Computed values

At the r2SCAN-D4//ωB97X-D3(BJ) level, the gas-phase dissociative ionization e⁻ + PhCF3 → Ph + CF3⁺ + 2 e⁻ (parent molecule: trifluoromethylbenzene) shows a thermochemical threshold energy at 0 K of 13.47 eV.
At the r²SCAN level, an O atom (bonded to 4 Zn; 3.32 Å from the defect) at an O vacancy holding one H (charge +1; as H on metal; the missing O was bonded to 1 Ga and 2 Zn; nearest metals Zn at 1.7 Å, Zn at 1.8 Å, Ga at 2.6 Å, Zn at 3.1 Å and Ga at 3.2 Å) in amorphous multicomponent oxide with In, Ga and Zn cations in a mole ratio of 1:1:2 (remark: not checked against measurements; a learned potential made the glass; without the cell's charged background, about 0.2 eV higher per unit of positive charge; with the core hole its sign may differ) shows an initial-state O 1s binding-energy shift (relative to its element's mean in the defect-free film) of 0.19 eV and an initial-state O 1s binding-energy shift (relative to the same atom without the defect) of 0.04 eV.
According to r²SCAN, P-doped Si₃Ge (P-4m2, 2.08% of Si sites substituted, 7.5×10²⁰ cm⁻³) (ordered alloy, periodic array of neutral dopants, site beside 4 Si, at the undoped r2SCAN lattice, site symmetry -42m, no spin-orbit coupling) (remark: the same calculation in HSE06 missed its lab check; another form is close in energy, and other methods may prefer it) has a calculated change in the band gap (undoped host with as many electrons in jellium) of -0.001 eV.
At the r2SCAN+rVV10 level, a fully strained (unrelaxed in-plane) epitaxial Cu layer on Re(0001) (3 ML film) shows a work function of 4.56 eV, a shortest distance from the first layer to substrate Re of 2.66 Å, a Bader charge per atom of the first layer of -0.02 e, a magnitude of the top layer's Hirshfeld spin moment per atom of 0.00 μB and a top layer's d-band centre relative to the Fermi level of -2.28 eV.
According to r2SCAN+rVV10, C2H4 adsorbed on bare Ru(0001) (coverage 0.99 per nm², intact) has a net Bader charge on the adsorbate of -0.35 e and a work function change on adsorption of -0.59 eV.
According to r2SCAN+rVV10, Pca2₁ Hf₀.₅Zr₀.₅O₂ with 6.25% Ge on the cation sites (cell and ions relaxed to zero stress, single Hf₁₅Zr₁₅Ge₂O₆₄ SQS cell) has an effective coordination number of Ge of 5.5, a mean bond length of Ge of 1.919 Å, an effective coordination number of Hf of 6.5, a mean bond length of Hf of 2.119 Å, an effective coordination number of Zr of 6.6 and a mean bond length of Zr of 2.138 Å.
At the r2SCAN+rVV10 level, a gain peak (mostly the antisymmetric C-H stretch of CH3 bonded to C) in the infrared difference spectrum (after less before, reacting groups only, field normal to the surface, 20 cm-1 line width) of the step Si-H* + Si(nPr)Cl3 → Si-Si(nPr)Cl2* + HCl on Si(100)-(2×1), with one H on each dimer atom (1.2 nm² cell) (remark: not checked against measurements; this method's intensities are noisy on Si and Ge, and weak ones by twofold or more; the product may have lower forms) shows an infrared intensity gained (per cell, as that of one line of the same height) of 13 km/mol.
According to PBEsol + Boltzmann transport with a constant mean free path, LaRu2Ge2 (I4/mmm) (r2SCAN structure) (remark: the same calculation in r2SCAN missed its lab check; so anisotropic that a polycrystal's value can lie far from the mean) has an ordinary weak-field Hall coefficient at 295 K (negative if electron-like) (field along a) of 2.24 ×10⁻¹⁰ m³/C, an ordinary weak-field Hall coefficient at 295 K (negative if electron-like) (field along c) of 3.66 ×10⁻¹⁰ m³/C and an ordinary weak-field Hall coefficient at 295 K (negative if electron-like) (averaged over directions) of 2.71 ×10⁻¹⁰ m³/C.
According to transition-state theory on r2SCAN+rVV10, the etch step *PtCl2 + *Cl → PtCl3(g) (the Pt is an adatom, and takes Cl from the terrace) on (111) surface of platinum carrying 5.6 Cl per nm² on the terrace (1.07 nm² supercell) (remark: not checked against measurements; its electronic state is in doubt; the products lie above the transition state) has a log10 of the rate constant of crossing the barrier in s⁻¹ (25 °C) of 4.1, a log10 of the rate constant of crossing the barrier in s⁻¹ (250 °C) of 7.6 and a log10 of the rate constant of crossing the barrier in s⁻¹ (600 °C) of 9.5.
At the LDA on r2SCAN+rVV10 geometries level, an unsupported 2-cation-layer ZrO₂ (100) slab cleaved from the cubic Fm-3m phase (pristine surface, fixed symmetry) (remark: not checked against measurements) shows an energy of the crystal that it was cut from relative to the bulk monoclinic (P21/c) phase of 94.9 meV per cation.
At the HISS level, Au at an interstitial site (Auᵢ) in monoclinic hafnium dioxide (total magnetic moment 1 μB for q = 0 and 0 μB for q = -1) (remark: one charge is never the lowest (negative U); such values missed their lab check) shows a relaxation energy (charge 0, from the geometry of charge -1) of 1.72 eV and a relaxation energy (charge -1, from the geometry of charge 0) of 1.30 eV.
According to a collision-limit estimate on ωB97M(2)//PBE0-D3(BJ), the gas-phase reaction Pd(allyl)2 → Pd(allyl) + allyl (remark: not checked against measurements) has a log10 of an upper bound on the high-pressure rate constant in s⁻¹ (200 °C) of -14.8, a log10 of an upper bound on the high-pressure rate constant in s⁻¹ (300 °C) of -8.6 and a log10 of an upper bound on the high-pressure rate constant in s⁻¹ (400 °C) of -4.3.